[r2SCAN] MgNiPt4Zn4 (space group P4/m): incompressibility = 176 GPa
[r2SCAN] KBaHfNbO6 (space group F-43m): net magnetic moment μ = 0.00 μ_B/atom
[r²SCAN+rVV10] Cs2Sr4Te5 (space group P-3m1): volume = 40.9 Å³/atom
[r²SCAN+rVV10] HoGeTe3 (space group R-3): E_form = -0.86 eV atom⁻¹
[r2SCAN] CaBi2Se4 (space group Imma): shallow-donor binding energy in the hydrogenic effective-mass approximation = 1.8 meV, orbit radius of a donor electron in the hydrogenic model = 63.1 Å, effective static dielectric constant seen by a point charge = 59.1
[HSE06] CsNb3O8 (space group Cmcm): volume = 16.4 Å³/atom
[r2SCAN] Ba3ZnO4 (space group Cmm2), O self-interstitial (O_i): binding energy for single-O insertion = 1.26 eV, ΔV_rel(O_i) = -2.6 Å^3, change in total cell magnetisation on addition of one oxygen atom = 0.00 Bohr magnetons
[r2SCAN] FeGa4 (space group Im-3m), (211) surface plane: work function φ = 4.35 eV
[r²SCAN+rVV10] InGa2S4 (space group P1), (110) surface plane: surface energy = 0.58 J/m2
[HSE06] Cs2NdTbTe4 (space group P2/c) (remark: 4f levels left out): computed minimum direct band gap = 1.94 eV, computed band gap including spin-orbit coupling = 1.65 eV
[r2SCAN] Zr3CN2 (space group P63/mmc), (10-10) surface: work function φ = 3.13 eV
[optB86b-vdW] lead(II) selenide (space group Cmcm): mass density = 8.32 g/cm³, energy relative to competing phases = 43 meV per atom; vs experimental value: PbSe (Fm-3m): density 8.1 g/cm³ (300 K)
[r2SCAN] Mg2WMoN4 (space group P-6m2), (10-10) surface plane (remark: may be polar): surface energy = 2.71 J/m2
[HSE06] CaLaAlSiN4 (space group I-4): net magnetic moment μ = 0.00 μ_B/atom
[the study of adsorption in HSE06 (starting from r²SCAN's structures)] Sr2Be3Al2O8 (space group Pmn2_1), (120) surface plane: F adsorption energy (HSE06) = 0.29 eV
[PBEsol] LaNi2Ir3 (space group P6/mmm), (11-21) surface, no spin: work function φ = 4.47 eV
[r2SCAN] LaZn3As3 (space group R-3): incompressibility = 63 GPa
[r²SCAN+rVV10] Cs2InGaF6 (space group Fm-3m), (111) surface: ionization potential (IP) = 4.92 eV
[r²SCAN+rVV10] CsSc17Hf8Se28S14 (space group C2/m): G = 17 GPa, Young modulus = 41 GPa
[r2SCAN] Li17Zn15N16 (space group I-43m), neutral N vacancy, N-rich: formation energy E_f = 1.00 eV
[r2SCAN] CdNiGe2O6 (space group C2/c): E_form = -1.61 eV atom⁻¹
[r²SCAN+U] Ga5Cr7O17 (space group Cmcm): E_form = -2.19 eV atom⁻¹
[HSE06] Cs2HgSiTe4 (space group P2/c): computed band-gap energy = 1.77 eV
[HSE06] magnesium orthostannate (space group Pnma): computed minimum direct band gap = 3.74 eV, computed band gap including spin-orbit coupling = 3.74 eV, mass density = 4.69 g/cm³, energy relative to competing phases = 166 meV per atom; vs experimental value: Mg2SnO4 (spinel, Fd-3m): density 4.864 g/cm³ (X-ray density)